Compound  Symmetry  System  Functional  Remark  DOS near E_F (about ±0.2 eV) [states/eV per atom]
Ag2In2GaSn3 intermetallic  C222  +2% biaxial strain in the (100) plane, other dimensions held  LDA  doubtful  0.350
Y2Ag2In3 intermetallic  C2/m  -  vdW-DF3-opt2  -  0.484